First-principles data

underdense amorphous InGaZnO$_4$ of density 5.24 g/cm³, Zn atom (bonded to 4 O; 3.75 Å from the defect) at an O vacancy (charge 0; the missing O was bonded to 1 Ga and 2 Zn; nearest metals Ga at 1.6 Å, Zn at 1.7 Å, Zn at 2.1 Å, Zn at 2.9 Å and Ga at 3.0 Å) / DFT-r2SCAN (remark: not checked against measurements; a learned potential made the glass; includes a lasting rearrangement of the glass; with the core hole its sign may differ) / initial-state Zn 1s binding energy relative to the average for zinc in the defect-free film: -0.14 eV / change in the atom's initial-state Zn 1s binding energy on introducing the defect: 0.00 eV